Computed values

a (01-15)-oriented C2Ti3Zr surface (R-3m, rhombohedral) was studied in DFT (r2SCAN), where its surface formation energy equals 2.44 J m⁻². Within r2SCAN+DMFT at 300 K with a fixed double counting, B20 MnSi (double counting: fixed, bands: r2scan, kelvin: 300) is found to have a magnetic-ion contribution to the states at the poorer edge of the DMFT gap (0 if there is no gap or a wide band sets it) of 0.00 %. anti-Ruddlesden-Popper Ca4Sb2O (I4/mmm) was studied in r2SCAN+rVV10, where its theoretical density equals 3.95 g/cm^3, its energy above the lowest-energy combination of other phases equals -74 meV/atom and its E_coh equals 4.35 eV atom⁻¹. a (011)-oriented Hf15O32Si surface (P1, triclinic) was studied in r2SCAN+rVV10, where its surface formation energy equals 1.48 J m⁻².